Formula, Symmetry, Case, Functional, Electronic DOS in a window of about ±0.4 eV centered on the Fermi energy [states/eV per atom], Spin polarisation near the Fermi level [%], M_tot per cell [μB], Largest local spin magnetic moment μ_spin [μB]
BaGdO3, "R-3c, no. 167", "neutral gadolinium vacancy, 30-atom cell", GGA-PBEsol, 0.591, 87.82, 26, 6.562